Compound	Symmetry	System	Theory	Remark	Result
Ta₂Nb₃VC₃	P3m1	-	DFT-r2SCAN	-	average volume per atom 13.5 Å³ per atom
AcScWO₆	P312	-	SevenNet-0+D3(BJ) (machine-learned potential)	-	K_0 116 GPa
LiHg₂BSe₄	I-4	-	DFT-PBEsol	-	K_0 50 GPa
Y₃Au₂Ga	P4/mmm	-	MACE-MPA-0 (machine-learned potential)	without LO-TO splitting	top zone-centre optical mode 144 1/cm
cubic WO₃	-	biaxial ε_∥ = +2.4%, (111) plane	SevenNet-l3i5 (machine-learned potential)	-	lowest zone-centre optic mode frequency (negative when imaginary) -154.9 1/cm
Zn₃Ga₃Te₂SeI₃	P31m	-	ωB97X	-	calculated minimum direct band gap 6.011 eV
Ta5WCN5	P3m1	-	DFT-r2SCAN	-	density of states within about 0.4 eV of the Fermi energy 0.212 states/eV per atom
Ba₃Ga₃Ge₂SbO₁₄	P321	-	optB86b-vdW	doubtful: it includes the strain energy of another functional's geometry	formation energy per atom -2.35 eV per atom